Computed values

Formula & Space group & System & Functional & Remark & Result \\
\hline
PtTe$_5$ & No. 10 & (100) surface, 20.4 Å slab & rVV10 & - & computed energy band gap 0.00 eV \\
WCo & No. 166 & (11$\bar{2}$0) surface, 4.0 Å slab & r2SCAN meta-GGA & - & E$_{surf}$ 2.62 J/m² \\
Ca$_4$GeSe$_5$ & No. 79 & - & PET-OMAD-S (machine-learned potential) & - & mean atomic volume 24.8 A^3/atom \\
TaPt$_3$Se$_6$Te$_2$ & No. 156 & vanadium dopant on a Pt site (site 1 of 3), 1 out of 9 & r2SCAN+D3(BJ) & - & cell parameter a 3.739 Å; cell parameter along the c axis 22.69 Å; average bond length at the dopant site (6 nearest neighbors) 2.556 Å; volume change per atom -1.224 % \\
Ti$_4$NbGe$_3$ & No. 140 & (101) surface, 6.8 Å slab & r2SCAN meta-GGA & - & nearest-neighbor distance averaged over all atoms 2.616 Å; height difference between the highest and lowest nuclei in the film 5.629 Å; smallest interatomic separation 2.591 Å \\
ScIn2AlN4 & Amm2 & Mg substituting for Sc, 1 in 4 & r2SCAN+D3(BJ) & - & substitution energy E$_{sub}$ 3.74 eV \\
Ag$_3$Cu & No. 129 & (100) surface, 7.1 Å slab & r2SCAN meta-GGA & - & E$_{surf}$ 1.17 J/m² \\
Y$_6$Cu$_2$Zn$_3$Ag & No. 107 & - & r2SCAN meta-GGA & - & formation energy per atom -0.33 eV atom⁻¹ \\
Pt$_2$SnSb$_3$ & No. 6 & - & HSE06 hybrid DFT & - & formation energy per atom -0.60 eV atom⁻¹ \\
Mo3Se2S2Te2 & Cm & - & optB86b-vdW & doubtful: it includes the strain energy of another functional's geometry & E$_{mix}$ (ref. Mo$_3$S$_4$Te$_2$ and Mo$_3$Se$_4$Te$_2$, both Cm) 6.919 meV atom⁻¹ \\
ZrPt2Se5Te & Cm & sheet, 2 layers & optB88-vdW & - & average electron effective mass 0.67 m_0 \\
LaRhP & No. 109 & Ba$_\text{La}$ center, 1 out of 10 & r2SCAN+SOC & - & DOS near E$_F$ (about ±0.4 eV) 0.555 states/eV per atom \\
Sn$_3$Ge$_4$ & No. 166 & As$_\text{Ge}$ center (site 2 of 4), 1 out of 24 & PET-OMAD-S (machine-learned potential) & - & substitution energy E$_{sub}$ 0.01 eV \\
Ce$_2$Pd$_2$Cd & No. 127 & (100) surface, 3.8 Å slab & PBEsol+SOC & - & magnetic moment per atom 0.44 μB per atom \\
ZrAg$_5$ & No. 123 & Cd$_\text{Ag}$ center (site 3 of 3), 1 out of 20 & r2SCAN meta-GGA & - & substitution energy E$_{sub}$ -0.19 eV \\
Hf$_3$Cu$_5$ & No. 123 & - & r2SCAN meta-GGA & - & computed energy band gap 0.00 eV \\
YAgAl & No. 157 & Mg$_\text{Ag}$ center (next to 6 Al and 3 Y), 1 out of 9 & HSE06 hybrid DFT & - & DOS near E$_F$ (about ±0.4 eV) 0.454 states/eV per atom \\
BaCaMgAu$_2$ & No. 119 & Cd$_\text{Mg}$ center, 1 out of 5 & GGA-PBEsol & - & DOS near E$_F$ (about ±0.4 eV) 0.619 states/eV per atom \\
La$_3$PSe$_2$ & No. 71 & Va$_\text{La}^{0}$ center (site 1 of 2), pure-element reservoirs, 30-atom supercell & r2SCAN meta-GGA & - & E$_f$ 2.97 eV \\
Cs$_2$MoOBr$_5$ & No. 107 & - & PET-OMat-S+D3(BJ) (machine-learned potential) & - & compression modulus 10 GPa \\
Ti3Te & Pm-3m & (111) surface, 11.8 Å film & HSE06 hybrid DFT & doubtful: it includes the strain energy of another functional's geometry & E$_{surf}$ 1.37 J/m² \\
Bi$_3$PS$_3$ & No. 11 & Va$_\text{P}^{0}$ center, supercell of 28 atoms & r2SCAN meta-GGA & - & average outward displacement of the defect's nearest neighbors 0.024 Å; displacement d$_{max}$ of the most displaced host atom 0.767 Å \\
Pd$_2$CuAl & No. 139 & (100) surface, 12.0 Å slab & r2SCAN+D3(BJ)-ATM & doubtful & DOS near E$_F$ (about ±0.2 eV) 0.304 states/eV per atom \\
Rh$_2$Co$_3$Ni & No. 156 & - & vdW-DF-cx & doubtful: it includes the strain energy of another functional's geometry & formation energy per atom 0.07 eV atom⁻¹ \\